Simulation summary

Compound	Case	Method	Remark	Surface energy (mean of both faces, relative to the crystal and free H2O at 0 K) [J/m2]
unsupported (100) nanosheet comprising 8 cationic layers of t-HfO2 (P42/nmc)	reference cell for hkl: 3.6 × 3.6 × 5.2 Å, adsorbate loading per face: 3 H2O per 37 Å²	r2SCAN+rVV10	this method missed its lab check; it may have no barrier to the lower form; only metastable	-0.17